Computed values

With r2SCAN+rVV10 shifted to the HSE06 gap, we obtain for Sc(NH3)(NH2)F2 (P21/c) an optical absorption edge at 1 μm⁻¹ (direct transitions only) of 6.88 eV, a theoretical absorption onset relative to the band gap of 0.04 eV, an optical absorption edge at 10 μm⁻¹ (direct transitions only) of 6.92 eV, an α_dir(589 nm) of 0.00 per μm and a η_max of an ideal 0.5 μm thick solar cell (direct transitions only) of 0.0 %.